DFT (PBEsol) run on Hf3 O8 Ti1 (I-42m), neutral Hf vacancy (8-fold site), 24-atom supercell finished: average outward displacement of the defect's nearest neighbors = 0.208 angstrom, largest atomic shift in the host crystal = 0.446 angstrom